## sapphire (alumina)
r2SCAN+D3 results
shear modulus (isotropic average): 169 GPa
isotropic Young's modulus: 416 GPa
effective isotropic Poisson ratio: 0.234
single-crystal elastic constant C11: 508 GPa
single-crystal elastic constant C12: 165 GPa
single-crystal elastic constant C13: 123 GPa
experiment: shear modulus = 162 GPa (corundum), Young's modulus = 380 GPa (α), Poisson's ratio = 0.24 (corundum), C11 = 494 GPa (sapphire, single crystal), C12 = 162.3 GPa (rhombohedral, single crystal), C13 = 117.2 GPa (sapphire, single crystal)

## D03-ordered triiron aluminide
vdW-DF3-opt2 results
V/N: 12 Å³ per atom